1. low-density a-InGaZnO4 (ρ = 4.75 g/cm³), Zn atom (bonded to 4 O; 3.36 Å from the defect) at interstitial H (charge -1; as a hydroxyl; nearest metals Ga at 2.4 Å, Zn at 2.6 Å, In at 2.6 Å, Ga at 3.0 Å and Ga at 3.1 Å): LAK on r2SCAN geometries (remark: such values missed their lab check; a learned potential made the glass; metals trap two of the electrons, and in HSE06 such forms are almost never as stable as charge +1; includes a lasting rearrangement of the glass) nuclear quadrupole coupling constant C_Q of ⁶⁷Zn 6.9 MHz